Simulation summary

A free-standing 1.21 nm diameter [100] nanowire of CoSi (space group P213) (48 atoms per repeat, as Co24Si24) was studied in r2SCAN (remark: magnetic here, unlike the bulk, perhaps spuriously; functionals differ widely on its moments), where its maximum magnetic moment per atomic site equals 1.18 Bohr magnetons, its minimum local magnetic moment (negative if antiparallel to the largest) equals -1.04 Bohr magnetons and its net magnetic moment per 48-atom cell (sum of atomic moments) equals 1.20 Bohr magnetons.